{"compound": "ScTiC", "space_group": "R-3m", "method": "r2SCAN", "magnetic moment [μB per atom]": 0.00}
{"compound": "(11-2)-oriented Ti₅Fe₂Ru₈Sn₂Si₃ surface", "space_group": "C2/m, monoclinic", "system": "no spin", "method": "r²SCAN+rVV10", "surface energy [J/m²]": 2.88}